Computed values

Task: estimate the DFT-PBE result for BST 50/50 in No. 225 (remark: doubtful: the cell and its end members may not have kept one structure).
Answer: mixing energy relative to SrTiO3 and BaTiO3 in the Pm-3m structure 7.483 meV atom⁻¹